compound & symmetry & case & theory & remark & result \\
\hline
C$_3$GeSi$_2$ & P3m1 & - & MACE-MPA-0 (machine-learned potential) & - & energy of formation -0.03 eV per atom \\
MgSc2HfO6 & R-3 & - & LDA & - & volume 11.6 Å³ per atom \\
AsGa$_3$InPSb$_2$ & Pmm2 & -3% uniaxial strain along [001] & M06-SX & - & calculated band gap 0.66 eV \\
Zn4P2IBr & I-4 & - & r2SCAN & - & density 4.474 g/cm³; mean distance to the nearest neighbour 2.413 Å; lattice constant a 5.839 Å; lattice constant c 11.55 Å; mean distance from the P site to its 4 nearest neighbours 2.281 Å \\
K2PbSe2O8 & R-3m & -0.8% biaxial strain in the (11-20) plane & r2SCAN & without LO-TO splitting & top optical phonon 901 cm⁻¹ \\
HgTe$_4$Zn$_3$ & Cm & - & r2SCAN+D3(BJ) & - & volume 29.7 Å³ per atom \\
AuLiO$_2$Te$_2$Y$_2$ & P$\bar{4}$m2 & +1.6% uniaxial strain along [100] & HISS & - & calculated band gap 1.65 eV \\
CuOSeY & P4/nmm & - & LDA & - & bulk modulus 101 GPa \\
AlAs$_3$B$_3$N & Pm & - & r2SCAN & - & mean distance from the N site to its 4 nearest neighbours 1.654 Å \\
Cu$_5$Ir$_4$Pd & P2/m & - & AM05 & doubtful: it includes the strain energy of another functional's geometry & energy of mixing from Ir2Pd3 and Ir2Cu3 in the R-3m structure -31.80 meV/atom \\
Ga$_3$InP$_2$Sb$_2$ & P$\bar{4}$m2 & -2% biaxial strain in the (001) plane & HSE06 & without LO-TO splitting & top optical phonon 344 cm⁻¹ \\
MnCo5 & P-62m & - & r2SCAN & - & density of states within about 0.2 eV of the Fermi level 0.792 states/eV per atom; spin polarisation near the Fermi level -65.87 %; largest spin moment on one atom 3.458 μB \\